| compound | symmetry | case | functional | remark | result |
|---|---|---|---|---|---|
| MoPt4 | I4/m | +2.4% biaxial strain in the (001) plane | TPSS | - | DOS within ~0.2 eV of E_F 0.916 states/eV per atom |
| TiNbGa2As2 | P4mm | on the lattice of TiNbSi2As2 | DFT-PBEsol | - | DOS within ~0.2 eV of E_F 0.446 states/eV per atom; shear modulus (VRH average) 78.40 GPa; polycrystalline Young's modulus (Hill) 203.3 GPa; C11 250.0 GPa; C12 159.0 GPa; C13 105.9 GPa |
| C18H10Cl2Sb2O4 | P21/c | - | HSE06+D3(BJ) | - | V/N 11.7 Å³ per atom |
| Cs2CaZn2S4 | C2/m | under uniaxial strain of +1% in the [010] direction | DFT-PBEsol | - | orientationally averaged effective hole mass (harmonic average) 0.776 mₑ; strain energy 0.473 meV per atom; uniaxial stress σ (positive in tension) 0.588 GPa |
| NiSbO2 | C2221 | spins alternating (100) planes | hybrid DFT (HSE06) | - | highest spin moment of any atom 0.984 Bohr magnetons |
| Mn2BiSb3 | Fmm2 | - | hybrid DFT (HSE06) | - | DOS within ~0.2 eV of E_F 0.386 states/eV per atom; degree of spin polarisation around E_F -25.45 %; highest spin moment of any atom 4.102 Bohr magnetons |
| ordered Ni3Si0.5Ge0.5 | P4/mmm | - | PET-OMat-S (machine-learned potential) | - | V/N 11.0 Å³ per atom |
| Ba2HfZrF12 | C222 | +1.5% biaxial strain in the (100) plane, other dimensions held | DFT-PBEsol | - | ⟨σ_∥⟩ (tension positive) 2.797 GPa |
| Ga3AlPSb3 | Pmm2 | - | TASK | - | orientationally averaged effective hole mass (harmonic average) 0.146 mₑ |
| In3AsSb2 | Cm | - | DFT-PBEsol | - | a 6.536 Å; lattice parameter b 5.693 Å; c lattice constant 8.399 Å; ρ 7.274 g cm⁻³; average nearest-neighbor distance 2.887 Å; interaxial angle β in the conventional cell 104.4 deg |
| TiMnCoPt | Pmmm | - | DFT (LDA) | doubtful | magnetocrystalline anisotropy energy E_MCA (positive favors an easy axis) 0.292 meV per atom; uniaxial magnetocrystalline anisotropy constant K_u (positive for easy axis) 3.788 MJ/m³; orbital magnetic moment μ_L of the most magnetic species 0.072 Bohr magnetons |
| Ag3CuAl4Te8 | P-4 | - | DFT-PBEsol | - | V/N 29.1 Å³ per atom |
| NiRu | Pm-3m | - | PET-OMat-S (machine-learned potential) | - | ΔE_f 0.27 eV per atom |
| BaTiSe3 | P63/mmc | under uniaxial strain of +2% in the [0001] direction | DFT (LDA) | - | V/N 24.2 Å³ per atom |
| CaPbSeO6 | P312 | - | DFT (r2SCAN) | - | V/N 13.3 Å³ per atom |
| ReAgF6 | R-3 | - | DFT-PBEsol | - | V/N 15.4 Å³ per atom |
| MnRhNi6 | Fmmm | - | PBEsol+DMFT | - | largest lasting magnetic moment of any d shell in the paramagnetic regime 3.469 Bohr magnetons; max. instantaneous d moment 3.648 Bohr magnetons |
| LaBiIn2O6 | Pmn21 | -0.5% biaxial strain in the (010) plane | DFT (r2SCAN) | - | median photon energy hν for optical transitions 7.247 eV |
| r-BN | - | sheared by +4.5% between the [1-100] and [11-20] axes | vdW-DF-C09 | doubtful | orientationally averaged effective hole mass (harmonic average) 0.913 mₑ |
| Sr3Ca5Ni2S12 | R32 | (11-20)-plane biaxial strain: -0.8% | DFT (r2SCAN) | - | orientationally averaged effective hole mass (harmonic average) 0.724 mₑ; strain energy 1.003 meV per atom; ⟨σ_∥⟩ (tension positive) -0.807 GPa |
| ordered Hf0.2Zr0.8Zn | P4/mmm | - | OFR2 | - | DOS within ~0.2 eV of E_F 0.277 states/eV per atom |
| Zr4IrRh3As4 | P-43m | - | hybrid DFT (HSE06) | doubtful: it includes the strain energy of another functional's geometry | ΔE_f -1.28 eV per atom |
| RuNi2Ge4 | R-3m | - | DFT (r2SCAN) | - | V/N 14.9 Å³ per atom |
| H8TiP2F6 | P-3m1 | - | SG4 | doubtful | average electron effective mass 5.53 mₑ |
| Hf6CuAuAl4 | I4/mmm | - | r²SCAN+rVV10 | - | calculated band-gap energy 0.00 eV |
| PbGe2Se3 | P21/m | - | DFT (r2SCAN) | doubtful: it includes the strain energy of another functional's geometry | ΔE_f -0.22 eV per atom |
| W4RuRhAl6 | P-3m1 | - | DFT (r2SCAN) | - | ρ 10.65 g cm⁻³; average nearest-neighbor distance 2.533 Å; a 5.073 Å; c lattice constant 7.701 Å; average distance from the Ru site to its 6 nearest neighbors 2.441 Å |
| Ta3Sc2S6 | R32 | - | DFT-PBEsol | - | calculated band-gap energy 0.00 eV |
| Al4NP2Sb | P1 | - | DFT-PBEsol | - | V/N 20.0 Å³ per atom |
| LaRuC2 | Amm2 | - | vdW-DF | doubtful: it includes the strain energy of another functional's geometry | energy difference ΔE with respect to the Cmcm phase 7.17 meV per atom |
| CoNiGe2 | P21/m | - | hybrid DFT (HSE06) | - | calculated band-gap energy 0.00 eV |
| PbCdTe2 | R3m | - | HSE03 | - | calculated minimum direct energy gap 1.833 eV |